With DD-RSH-CAM, we obtain for an Al dopant on a Bi site in rhombohedral Bi2Se3 a nearest-neighbour Al–Se distance, charge state 0 of 2.56 Å and a displacement of Al from the lattice site in charge state 0 of 0.23 Å.